Simulation summary

We ran r2SCAN on BaTa₂O₁₁P₂ (space group R3̄m) and found that its electron effective mass in the ab plane is 0.67 m_e and its electron effective mass along [001] is 11 m_e.
We ran r2SCAN+U+rVV10 on MnAl2I6Cl2 (space group C2/m) and found that its electron effective mass me* at 18° from the (001) normal is 9.9 m_e, its effective electron mass at 18° to the a direction is 12 m_e and its b-axis electron effective mass is 14 m_e.
We ran r2SCAN on ordered PbZr₀.₈Ti₀.₂O₃ (space group Cm) and found that its electron effective mass along [001] is 3.0 m_e, its b-axis electron effective mass is 3.0 m_e and its electron effective mass perpendicular to the bc plane is 3.6 m_e.
When CuRbO (space group I4/mmm) is calculated with r2SCAN, the electron effective mass in the ab plane is 0.40 m_e and the electron effective mass along [001] is 2.6 m_e.
We ran r2SCAN+U on VNb₂Ra₃O₉ (space group P3̄m1) and found that its electron effective mass in the ab plane is 0.98 m_e and its electron effective mass along [001] is 1.4 m_e.
We ran r2SCAN on FeLuH₅ (space group Cmcm) and found that its electron effective mass along [001] is 0.95 m_e, its b-axis electron effective mass is 2.5 m_e and its electron effective mass along the a axis is 3.9 m_e.
When MnCO3 (space group P2/c) is calculated with r2SCAN+U, the electron effective mass at 20° from [101] is 1.0 m_e, the b-axis electron effective mass is 1.4 m_e and the electron effective mass at 7° from [101̄] is 3.6 m_e.
We ran r2SCAN on PtF₄ (space group Fdd2) and found that its b-axis electron effective mass is 4.9 m_e, its electron effective mass along [001] is 6.0 m_e and its electron effective mass along the a axis is 8.7 m_e.
We ran r2SCAN+rVV10 on Pa₂O₂Se₂S (space group R3̄m) and found that its electron effective mass in the ab plane is 2.3 m_e and its electron effective mass along [001] is 0.54 m_e.
When RbTl2BrF2 (space group P21/m) is calculated with r2SCAN+rVV10, the b-axis electron effective mass is 0.51 m_e, the electron effective mass at 5° from [101̄] is 0.86 m_e and the electron effective mass at 3° from [101] is 1.4 m_e.
We ran r2SCAN+rVV10 on ordered Na₁.₅Li₀.₅ThTe₃ (space group C2/m) and found that its electron effective mass at 4° from [101] is 0.55 m_e, its b-axis electron effective mass is 0.60 m_e and its electron effective mass at 3° from [101̄] is 1.4 m_e.
When MnS₂ (space group P3̄m1) is calculated with r2SCAN+rVV10, the electron effective mass in the ab plane is 0.86 m_e and the electron effective mass along [001] is 3.3 m_e.
We ran r2SCAN+rVV10 on SmPSe4 (space group P-1) and found that its electron effective mass at 11° from [110] is 0.56 m_e, its electron effective mass at 17° from [11̄0] is 0.70 m_e and its electron effective mass at 18° from the c axis is 2.4 m_e.
We ran r2SCAN on IrSbS (space group P2₁/c) and found that its b-axis electron effective mass is 0.53 m_e, its effective electron mass at 4° to the a direction is 0.64 m_e and its electron effective mass me* at 4° from the (001) normal is 1.1 m_e.
When Cu₂O₅P (space group Pnnm) is calculated with r2SCAN, the electron effective mass along the a axis is 1.8 m_e, the electron effective mass along [001] is 9.1 m_e and the b-axis electron effective mass is 43 m_e.
When α-NaFeO2-type HfSrN₂ (space group R3̄m) is calculated with r2SCAN, the electron effective mass in the ab plane is 0.30 m_e and the electron effective mass along [001] is 0.28 m_e.